{"compound": "Mg2VRh5B2", "space_group": "P4/mbm", "system": "Ta substituting for V, 1 in 4", "method": "AM05", "density of states within about 0.4 eV of the Fermi level [states/eV per atom]": 0.404, "spin polarisation near the Fermi level [%]": 16.13, "net spin moment of the cell [μB]": 1.551, "largest spin moment on one atom [μB]": 0.572}
{"compound": "MgHf2Pd9", "space_group": "P4/mmm", "system": "neutral Pd vacancy (site 3 of 4), 24-atom cell", "method": "HISS", "density of states within about 0.4 eV of the Fermi level [states/eV per atom]": 0.205}